r2SCAN meta-GGA predicts that hexagonal Rb₂AgCuTe₂ in P6̄m2 has a ΔH_f of -0.7 eV atom⁻¹.